When ScCl3 in Pm-3m is calculated with r2SCAN, the density is 2.055 g/cc, the mean NN distance is 2.482 Å, the length of lattice vector a is 4.963 Å and the average distance from the Cl site to its 2 nearest neighbors is 2.482 Å. Measurements on ScCl3 (R-3) find a density of 2.38 g/cm³.
We ran PBEsol on AgAl3 in Pmmm and found that its electron-phonon coupling parameter is 0.462 and its mean free path of electrons at 300 K is 13.42 nm.
When PbCd4Se5 in Imm2 is calculated with GAM, the orientationally averaged effective hole mass (harmonic average) is 2.239 mₑ.
We ran PET-OMAD-S (machine-learned potential) on Na2CuPS4 in I-4 and found that its single-crystal elastic constant C11 is 66.78 GPa, its single-crystal elastic constant C12 is 31.41 GPa, its single-crystal elastic constant C13 is 32.19 GPa, its single-crystal elastic constant C33 is 27.14 GPa and its single-crystal elastic constant C44 is 16.86 GPa.
We ran PBEsol on ordered Hf0.25Zr0.75C in Cm (on the lattice of HfZr3B4) and found that its density of electronic states g(E) within roughly 0.2 eV on either side of the Fermi level is 0.193 states/eV per atom.
We ran SCAN+rVV10 on ordered Cd0.5Mg0.5S0.5Se0.5 in Pm and found that its electron band mass is 0.21 mₑ.
We ran r2SCAN on AgLuZn in P-62m and found that its softest optical mode frequency at q = 0 (negative if unstable) is 61.75 1/cm.
When RbKCaSnO4 in P2/m is calculated with PBEsol (remark: without LO-TO splitting), the highest optical phonon frequency at Γ is 512 1/cm.
When Mg3CuGa3Ge2 in P-62m is calculated with rVV10, the formation energy is -0.09 eV per atom.
When Hg2Be4S3Se3 in P3m1 is calculated with SOGGA, the bulk modulus is 73 GPa.
When Sc2Te2O6ClF in Pm is calculated with PBEsol, the vt (polycrystal) is 2.053 km s⁻¹ and the Debye temperature from elastic constants is 265.3 K.
When Ga3AlBP5 in R3m is calculated with GFN1-xTB (tight binding) (remark: without LO-TO splitting), the highest optical phonon frequency at Γ is 652 1/cm.
We ran PBEsol on ordered Ti0.5Zr0.5TaSi in I4mm and found that its average volume per atom is 17.0 Å³/atom.
When Ti2ZnGa5 in Cmmm is calculated with r2SCAN, the formation energy is -0.33 eV per atom.
When FeGa2Te4 in P-42m is calculated with SCAN+rVV10 (remark: not the ground state), the magnetic moment per atom is 0.57 Bohr magnetons per atom.
When TiWRu4Al2 in P4/mmm is calculated with optB88-vdW, the density of electronic states g(E) within roughly 0.2 eV on either side of the Fermi level is 0.091 states/eV per atom.
We ran r2SCAN on BaSrSnTe3 in C2/m and found that its bulk modulus is 29 GPa.
When Ir5Al3 in Cmmm is calculated with r2SCAN, the density of electronic states g(E) within roughly 0.2 eV on either side of the Fermi level is 0.648 states/eV per atom.
When Zr3Rh2Cu in P4/mmm is calculated with r2SCAN+rVV10, the density of electronic states g(E) within roughly 0.4 eV on either side of the Fermi level is 0.797 states/eV per atom.
We ran PET-OMat-S (machine-learned potential) on ordered CuGaSe0.5S1.5 in C2 and found that its average volume per atom is 19.9 Å³/atom.
We ran HSE06 on LaN2 in C2/c and found that its bulk modulus is 100 GPa.
We ran PET-OMAD-S (machine-learned potential) on CsNa2InCl6 in R3 and found that its formation energy is -1.60 eV per atom.
We ran PET-MAD-S 1.6 (machine-learned potential) on ScAl3N4 in P3m1 (-1% biaxial strain in the (0001) plane) and found that its strain energy per atom is 2.589 meV/atom and its average in-plane stress (tensile positive) is -3.728 GPa.
We ran optPBE-vdW on pyrite-type CoPS and found that its formation energy is -0.62 eV per atom.